Within HSE06 ΔSCF, a Ga atom (bonded to 4 O at 1.77 to 1.93 Å; 5.9 Å from the defect's centre; 2.2 Å into the amorphous InGaZnO4 from the interface) at C on O's site with added H (charge +3; 0.3 Å into the amorphous InGaZnO4 from the interface) in a stack of a-Al2O3-coated a-InGaZnO4 (remark: atoms' shifts narrowly missed their lab check; one small model of the interface; includes a wider rearrangement of the stack; atoms move off their sites; a lower structure may be missing) is found to have a core-level Ga 2p binding-energy shift (relative to the mean line inside the amorphous InGaZnO4 without the defect) of 0.05 eV.
Within DD-PBE0, O interstitial in amorphous In-Ga-Zn-O (In:Ga:Zn = 1:3:6) (at a site where it rests at charge 0 as a peroxide ion, with O bonded to Ga at 1.92 Å, Zn at 2.23 Å, and O bonded to Ga at 1.92 Å, Ga at 1.94 Å, Fermi level at the conduction band minimum, against ½O2) (remark: a learned potential made the glass; not checked against measurements, and a related check on crystals missed; a single hole may be bound too weakly; one site in one model; a lower form of another sort isn't counted) is found to have a formation energy (charge -1) of -0.02 eV.
a rutile cell of 8 TiO2 formula units in which tin replaces 5 of the titanium atoms (single SQS, zero stress, space group Imm2, ideal rutile axes with a ≤ b) was studied in PBEsol (remark: not checked against measurements), where its lattice constant a equals 4.714 Å, its lattice constant b equals 4.714 Å, its lattice constant c equals 3.113 Å, its volume per formula unit equals 34.59 Å³ and its largest deviation of a cell angle from 90° equals 0.3 degrees.
a freestanding (100)-oriented brookite (Pbca) TiO2 film 6 cation layers thick (indexing cell 9.2 Å × 5.4 Å × 5.1 Å, HF uptake of 3 per 28 Å² per side) was studied in r²SCAN+rVV10 (remark: not checked against measurements; some molecules are loosely bound and turn easily; sensitive to the arrangement of H), where its magnitude of the difference between its faces' vacuum levels equals 0.01 eV and its change in ionisation energy from the bare film (from the bulk band edge, mean of both faces) equals -0.04 eV.